C13H16I2N4O [P-1]
functional: r²SCAN+rVV10 shifted to the HSE06 gap
direct optical absorption onset E_onset at 1 μm⁻¹: 2.80 eV
calculated absorption onset energy minus bandgap: 0.05 eV
direct optical absorption onset E_onset at 10 μm⁻¹: 3.11 eV
direct optical absorption coefficient α at λ = 589 nm: 0.00 per μm
ideal solar cell efficiency for a 0.5 μm thick absorber with direct absorption only: 6.9 %

RbFe(SeO3)(SeO4) [R-3m, #166]
functional: HSE06
calculated Eg^dir: 3.69 eV